Simulation summary

r2SCAN+rVV10 predicts that CuSrSF (P4/nmm, no. 129) has a magnetic moment of 0.00 μB/atom.
r2SCAN meta-GGA predicts that a Ti/InAs(110) stack has an interface energy of -1.23 J/m².
an optimally tuned hybrid (PBE-based) gives rock-salt CaO (Fm-3m) a calculated optimally tuned hybrid-functional separation between the lowest direct gap and the fundamental gap of 0.43 eV, a tuned fraction of short-range exact exchange of 28.0 % and a spread of the Wannier function used for tuning of 1.14 Å².
r2SCAN+rVV10 predicts that monolayer WTeS stacked on monolayer W₀.₅Mo₀.₅Te₂ has an interfacial binding energy (E_b) of 17.8 meV Å⁻², an interlayer distance of 3.60 angstrom and an interface dipole barrier of 0.133 eV.
r2SCAN+rVV10 with HSE06 band edges predicts that an Er(0001) contact on hexagonal MoS₂(0001) (remark: this method failed a lab check: a barrier's change between two metals on one substrate; 4f levels left out) has a Schottky barrier Φ_n of 0.556 eV and a Schottky barrier Φ_p of 0.890 eV.
r2SCAN+rVV10 gives CaCd₂P₂(101̄1)/BeO(101̄0) a work of separation per unit area of 0.612 J/m², a shortest interatomic distance across the interface of 2.36 angstrom and a potential step due to the interface dipole of 0.252 eV.
r2SCAN+rVV10 gives MgGeP₂(110)/SnO₂(110) a work of separation per unit area of 1.58 J/m², a shortest interatomic distance across the interface of 1.67 angstrom and a potential step due to the interface dipole of -1.07 eV.
r2SCAN+rVV10 with HSE06 band edges gives Im-3m Ra(100) on Fm-3m CdO(100) (remark: this method failed a lab check: a barrier's change between two metals on one substrate) a Schottky barrier Φ_n of -1.36 eV and a Schottky barrier Φ_p of 2.24 eV.